Compound  Case  Theory  Remark  Energy of the final state relative to the neutral passivated site alone and a hole at the valence edge of 4H-SiC [eV]
C adatom over second-layer C, dangling bond backed by three Si, near the nitrogen-treated SiO$_2$ interface on polar 4H-SiC  0.5 Å into the amorphous SiO2 from interface 1, the Si face, (0001), of 4H-SiC against nitrided SiO2, total charge +1, reaction: C-H → bare C + H in a nearby bond  HSE06  one path at one site in one model; the bonds that change differ from those named; an end point may not be fully relaxed; the path dips below its end; this method missed its lab check  2.31